DFT results

Compound	System	Functional	Remark	Result
gas-phase reaction Ge(CF3)Cl3 → Ge(CF3)Cl2 + Cl	-	a collision-limit estimate on ωB97M-V//PBE0-D3(BJ)	not checked against measurements	log10 of an upper bound on the high-pressure rate constant in s⁻¹ (200 °C) -24.1; log10 of an upper bound on the high-pressure rate constant in s⁻¹ (300 °C) -16.8; log10 of an upper bound on the high-pressure rate constant in s⁻¹ (400 °C) -11.7
pristine W(110)	reaction Mo(PhEt)2 → C16H19Mo* + H* (by C-H scission; Mo(PhEt)2 = bis(ethylbenzene)molybdenum) at a full inhibitor layer of butanethiol (bound by BuSH → C4H9* + S* + ½ H2; 2.7 per nm²), 1.48 nm² cell	optB88-vdW//r2SCAN+rVV10	not checked against measurements; a structure isn't fully relaxed; the inhibitors move aside, over an unknown barrier	reaction energy (from the separated reactants to the adsorbed products) -0.62 eV
amorphous In-Ga-Zn oxide (In:Ga:Zn = 3:2:1)	O atom (bonded to 3 In; 3.07 Å from the defect) at interstitial H (charge -1; as a hydroxyl; nearest metals Ga at 2.4 Å, In at 2.8 Å, In at 2.9 Å, In at 3.1 Å and Ga at 3.1 Å)	HSE06 on r2SCAN geometries	such values missed their lab check; a learned potential made the glass; metals trap two of the electrons, and in HSE06 such forms are almost never as stable as charge +1; includes a lasting rearrangement of the glass	quadrupole coupling C_Q of ¹⁷O 6.21 MHz
wz-AlN with a cation-site Sc concentration of 16.7%	(0001) film at 0% biaxial strain, one quasi-random Al40Sc8N48 cell	PBEsol	the same calculation in r2SCAN+rVV10 missed its lab check	electromechanical coupling kt² 13.9 %